Simulation summary

At the r²SCAN level, the (110) surface of Co2Hf3Si4 [C2/m] (14.2 Å film) shows a work function Φ of 3.8 eV.

According to GGA-PBEsol, the orthorhombic indium nickel oxide InNiO3 (001) surface [Pnma, #62] (7.6 Å film) (remark: doubtful) has a work function Φ of 5.9 eV.